r2SCAN predicts that Be on Al's site in YAl3N4 (Cm) (an ordered alloy, on the 2a site with 4 N neighbours at a mean 1.92 Å) (remark: the spin is unsure; this charge state isn't settled) has an on-site magnetic moment of Be in the +2 charge state, integrated over the PAW sphere of -0.01 Bohr magnetons and an on-site magnetic moment of Be in the 0 charge state, integrated over the PAW sphere of -0.01 Bohr magnetons.